First-principles data

| crystal | symmetry | system | theory | remark | result |
|---|---|---|---|---|---|
| CRhV₂ | R3̄m | - | r2SCAN | - | basal-plane resistivity scaling figure of merit (ρ_0λ) 5.737 10⁻¹⁶ Ω m²; ρ_0λ along c 21.18 10⁻¹⁶ Ω m² |
| RhRu₂ | I4/mmm | - | r2SCAN | - | basal-plane resistivity scaling figure of merit (ρ_0λ) 4.138 10⁻¹⁶ Ω m²; ρ_0λ along c 6.950 10⁻¹⁶ Ω m² |
| CoGa₂Ru | P4/mmm | - | r2SCAN | - | basal-plane resistivity scaling figure of merit (ρ_0λ) 11.18 10⁻¹⁶ Ω m²; ρ_0λ along c 10.89 10⁻¹⁶ Ω m² |
| WNi2Ag | P4/mmm | - | r²SCAN+rVV10 | - | basal-plane resistivity scaling figure of merit (ρ_0λ) 8.241 10⁻¹⁶ Ω m²; ρ_0λ along c 10.50 10⁻¹⁶ Ω m² |
| Ga₂HfZn | P4/mmm | lattice fixed to that of TiZnGa₂ | PBEsol | - | basal-plane resistivity scaling figure of merit (ρ_0λ) 13.24 10⁻¹⁶ Ω m²; ρ_0λ along c 12.32 10⁻¹⁶ Ω m² |
| AgLi | R3̄m | - | LDA | - | basal-plane resistivity scaling figure of merit (ρ_0λ) 8.154 10⁻¹⁶ Ω m²; ρ_0λ along c 11.54 10⁻¹⁶ Ω m² |
| VWAl | I4mm | - | SOGGA | - | basal-plane resistivity scaling figure of merit (ρ_0λ) 17.56 10⁻¹⁶ Ω m²; ρ_0λ along c 12.89 10⁻¹⁶ Ω m² |
| MgZnAl | I4mm | - | r2SCAN | - | basal-plane resistivity scaling figure of merit (ρ_0λ) 8.147 10⁻¹⁶ Ω m²; ρ_0λ along c 8.555 10⁻¹⁶ Ω m² |
| BaRu | P6₃/mmc | - | r2SCAN | doubtful | basal-plane resistivity scaling figure of merit (ρ_0λ) 46.17 10⁻¹⁶ Ω m² |
| Au₃NbV₂ | P4/mmm | - | PBEsol | - | basal-plane resistivity scaling figure of merit (ρ_0λ) 5.354 10⁻¹⁶ Ω m²; ρ_0λ along c 14.66 10⁻¹⁶ Ω m²; Voigt-Reuss-Hill Poisson ratio ν_VRH 0.339; polycrystalline longitudinal sound velocity 4.606 km/s; polycrystalline shear wave velocity 2.274 km/s; θ_D^el 304.4 K |
| Mo₂TaW₂ | I4/mmm | - | PBEsol | - | basal-plane resistivity scaling figure of merit (ρ_0λ) 10.57 10⁻¹⁶ Ω m²; ρ_0λ along c 12.00 10⁻¹⁶ Ω m²; Voigt-Reuss-Hill Poisson ratio ν_VRH 0.299; polycrystalline longitudinal sound velocity 5.434 km/s; polycrystalline shear wave velocity 2.908 km/s; θ_D^el 384.6 K |
| Ir₂VZn | P4/mmm | - | r2SCAN | - | basal-plane resistivity scaling figure of merit (ρ_0λ) 6.574 10⁻¹⁶ Ω m²; ρ_0λ along c 6.965 10⁻¹⁶ Ω m² |